Computed values

Task: estimate the PBE0-D3(BJ)//ωB97X-D3(BJ) result for the unimolecular gas-phase decomposition of Cu(OAc) to Cu + OAc (remark: not checked against measurements).
Answer: energy required to break the bond at T = 0 K 3.17 eV

Q: What does CCSD(T)//ωB97X-D3(BJ) give for the gas-phase dissociation C3H8 → C2H5 + CH3 (parent molecule: propane) (remark: not checked against measurements)?
A: The energy required to break the bond at T = 0 K is 3.74 eV.